First-principles data

* NbNi₂Rh (Pmmn, no. 59): r2SCAN mean Bader basin volume (Nb) 12.3 Å³, mean Bader basin volume (Ni) 11.7 Å³, mean Bader basin volume (Rh) 15.8 Å³
* Ba₂CaAuO₆ (Fm3̄m, no. 225): r2SCAN volume 14.9 Å³ per atom
* C₁₅H₁₄ClN₅O₄ (C2/c, no. 15): HSE06 calculated least direct gap 3.44 eV, calculated band gap with spin-orbit coupling 3.44 eV
* Ba4TeS3 (Cmmm): r2SCAN+rVV10 elastic constant (C44) 16.3 GPa, elastic constant (C55) 41.1 GPa, elastic constant (C66) 16.3 GPa
* La₆CN₃F₂ (C2/m, no. 12): r2SCAN shear modulus 53.2 GPa, Young's modulus 136 GPa, Poisson ratio 0.28, density 6.83 g/cm³, hydrostatic bulk modulus 101 GPa, universal anisotropy index 0.34
* Mn3Ni9Ga3Al (Pm-3m): r2SCAN nearest neighbours (Ni–Ni) 2.45 Å, nearest neighbours (Ni–Ga) 2.47 Å, nearest neighbours (Mn–Ni) 2.49 Å, nearest neighbours (Ni–Al) 2.52 Å
* LiAmSe₂ (R3̄m, no. 166): r2SCAN energy of formation -1.68 eV per atom
* Ba₃Pd₂P₃ (Cmcm, no. 63): r2SCAN+rVV10 interband ε2 (0.5 eV) 9.8, interband ε2 (0.75 eV) 3.8, interband ε2 (1 eV) 5.1, interband ε2 (1.25 eV) 11, interband ε2 (1.5 eV) 10, interband ε2 (2 eV) 7.2
* HfZr₂NbO (P4/mmm, no. 123): r2SCAN nearest neighbours (Hf–O) 2.19 Å, nearest neighbours (Zr–O) 2.26 Å, nearest neighbours (Zr–Nb) 3.15 Å
* CdMnPa₂O₈ (C2, no. 5): r2SCAN electron density of states mass 6.0 m_e, effective density of conduction states at 300 K 3.7e+20 per cm³, distance to the next conduction band of its spin 0.29 eV, hole mass 4.2 m_e, hole density of states mass 8.0 m_e, effective density of valence states at 300 K 5.7e+20 per cm³
* LaZrCo (P4/nmm, no. 129): r2SCAN electrons per atom (filled shells, Co 3d) 7.9, band centre from the Fermi level (filled shells, Co 3d) -1.71 eV
* W₅Mn (Cmmm, no. 65): r2SCAN Curie temperature 510 K, mean field temperature 642 K, Curie Weiss temperature 642 K, magnon bandwidth 292 meV